DFT results

When trigonal Zr8Sn2C3N3 [P-3m1] is calculated with r2SCAN meta-GGA, the interband imaginary permittivity ε″ at 0.5 eV is 63, the interband imaginary permittivity ε″ at 0.75 eV is 44, the interband imaginary permittivity ε″ at 1 eV is 38, the interband imaginary permittivity ε″ at 1.25 eV is 32, the interband imaginary permittivity ε″ at 1.5 eV is 26 and the interband imaginary permittivity ε″ at 2 eV is 22.
We ran r2SCAN meta-GGA on orthorhombic MoPt2Ge3 [Pmc2_1] and found that its interband imaginary permittivity ε″ at 0.5 eV is 19, its interband imaginary permittivity ε″ at 0.75 eV is 13, its interband imaginary permittivity ε″ at 1 eV is 13, its interband imaginary permittivity ε″ at 1.25 eV is 17, its interband imaginary permittivity ε″ at 1.5 eV is 21 and its interband imaginary permittivity ε″ at 2 eV is 20.
When tetragonal Mn3Ni12Sn [P4/mmm] is calculated with r2SCAN meta-GGA, the volume is 11.6 Å³ per atom.
We ran r2SCAN meta-GGA on tetragonal ScCo4Sn6 [I-42m] and found that its ωp is 2.77 eV, its RMS Fermi velocity is 3.60 ×10⁵ m/s, its resistivity–mean free path product (ρλ) is 24.3 ×10⁻¹⁶ Ω m², its lowest Drude plasma frequency is 2.48 eV, its Drude plasma energy (maximum over directions) is 2.90 eV and its ρλ product along the best axis is 22.4 ×10⁻¹⁶ Ω m².
We ran r²SCAN+rVV10 on monoclinic TlBeGaBr4 [P2_1/m] and found that its avg. Bader vol. (Tl) is 31.7 Å³, its avg. Bader vol. (Be) is 2.1 Å³, its avg. Bader vol. (Ga) is 23.8 Å³ and its avg. Bader vol. (Br) is 35.3 Å³.
When monoclinic RbBiGeS4 [P2_1/c] is calculated with HSE06 hybrid DFT, the calculated direct band gap is 2.71 eV, the calculated band gap including spin-orbit coupling is 2.17 eV and the calculated Eg^dir (with SOC) is 2.31 eV. Experiment gives RbBiGeS4 (monoclinic) a band gap of 2.23 eV.
We ran r²SCAN+rVV10 on monoclinic Ag2InSe3 [Cc] and found that its principal component of the electric field gradient at the indium site is -3.61 ×10²¹ V/m², its indium electric field gradient (EFG) asymmetry parameter is 0.92, its unsigned quadrupole coupling constant (QCC) of In is 67.4 MHz and its highest-frequency In NQR line is 10.4 MHz.
When tetragonal SrCaMg2Ni [P4/mmm] is calculated with r2SCAN meta-GGA, the density of electronic states at εF is 0.57 per eV per atom.
We ran r2SCAN meta-GGA on rhombohedral Ni2PdSn4 [R-3m] and found that its calculated band gap is 0.00 eV.
We ran r2SCAN meta-GGA on hexagonal HfZrTi [P6_3/mmc] and found that its unscreened Drude plasma frequency ħω_p is 3.06 eV, its lowest plasmon excitation energy is 16.25 eV, its absorptance averaged over the solar spectrum in the opaque limit is 40 %, its VLT (10 nm film) is 17 %, its width of the hyperbolic region is 0.00 eV and its mean imaginary part of the interband dielectric function from 800 to 2500 nm is 44.
We ran r2SCAN meta-GGA on Y5Ir2Ag2 [Cmce] and found that its σ_abs/V for a small spherical nanoparticle in water at λ = 400–700 nm is 20 μm²/μm³ and its σ_abs/V for a small spherical nanoparticle in water at λ = 700–1350 nm is 5.4 μm²/μm³.
We ran r2SCAN meta-GGA on tetragonal Mg3Zn2Ga [P4/mmm] and found that its resistivity × MFP, worst axis is 8.92 ×10⁻¹⁶ Ω m².
We ran r²SCAN+U+rVV10 shifted to the HSE06 gap on cubic Cs2InCrCl6 [Fm-3m] and found that its n(0) is 2.31, its ε_inf is 5.33, its refractive index at 589 nm is 2.64, its lowest photon energy with direct absorption coefficient α_dir ≥ 1 μm⁻¹ is 1.69 eV, its calculated E_onset − Eg is 0.00 eV and its lowest photon energy with direct absorption coefficient α_dir ≥ 10 μm⁻¹ is 1.79 eV.
When BaCdPH [R-3m] is calculated with r2SCAN meta-GGA, the calculated direct band gap is 1.48 eV.
We ran r²SCAN+rVV10 on tetragonal RbNdTe4 [P4/nbm] and found that its bulk-to-shear modulus ratio is 1.62, its longitudinal speed of sound is 3.09 km s⁻¹, its shear wave velocity is 1.80 km s⁻¹, its mean sound velocity vm is 1.99 km s⁻¹, its Debye temperature is 179 K and its minimum phonon thermal conductivity is 0.34 W/m-K.
We ran r2SCAN meta-GGA on hexagonal Ac2Mg6Si3 [P-62m] and found that its wavelength of the reflectance dip is 460 nm and its reflectivity at the dip wavelength is 55 %.